FLuO (R-3m, #166); MACE-MPA-0 (machine-learned potential); bulk elastic modulus 149 GPa
Co4NiPd (P3m1, #156); SCAN+rVV10 (remark: doubtful: it includes the strain energy of another functional's geometry); formation energy per atom 0.04 eV atom⁻¹
PtCu3 (Pm-3m), -3% uniaxial strain along [110]; HSE06; average volume per atom 12.7 Å³/atom
Sr2LuInTe4 (P2/m); r2SCAN; photon energy at which the absorption coefficient reaches 10 μm⁻¹ 2.126 eV; reflectance at 589 nm 30.47 %; refractive index n (λ = 589 nm) 3.399; extinction coefficient k at 589 nm 0.451; refractive index n (λ = 193 nm) 1.095; extinction coefficient k at 193 nm 2.105